According to GGA-PBEsol, ScPtP (space group F-43m) (remark: without LO-TO splitting) has an ω_max(Γ) of 279 cm⁻¹.
At the r²SCAN level, Cu3In2Ge (space group #191) (on the lattice of Ni3In2Ge) (remark: without LO-TO splitting) shows an ω_max(Γ) of 284 cm⁻¹.
According to rVV10, HOF (space group P212121) (remark: doubtful: two programs disagree under rVV10) has a V/N of 9 Å³ per atom.
According to r2SCAN+rVV10, BiSb3Se4Te2 (space group #160) has a calculated VBM–CBM gap of 0.6 eV.
At the PBEsol+DMFT level, Ru4RhAl5 (space group P4/mmm) shows a maximum long-time d-shell magnetic moment in the paramagnetic phase of 0.134 Bohr magnetons, a max. instantaneous d moment of 1.405 Bohr magnetons and a quasiparticle mass enhancement of 1.191.
At the r²SCAN level, Zr3C2 (space group #164) shows a resistivity ρ at 300 K of 39 micro-ohm cm.
At the optB88-vdW level, LaZn2P2 (space group #139) (on the lattice of LaCu2P2) shows a density of states within about 0.2 eV of the Fermi energy of 0.320 states/eV per atom.
At the LDA level, Sc2InN3 (space group #10) shows a V/N of 11 Å³ per atom.